Calculated properties

Ir2In5 [C2/c]
functional: r2SCAN+SOC
density of states within about 0.4 eV of the Fermi energy: 0.271 states/eV per atom

TaNb2WS8 [P-6m2], neutral Ta vacancy, 48-atom cell
functional: HSE06+D3(BJ)
density of states within about 0.4 eV of the Fermi energy: 0.424 states/eV per atom

Ta2Re2W3 [Cm]
functional: vdW-DF-cx
density of states within about 0.4 eV of the Fermi energy: 0.526 states/eV per atom

Sr2Ca2MgZn3 [Fmmm]
functional: WC
density of states within about 0.4 eV of the Fermi energy: 0.742 states/eV per atom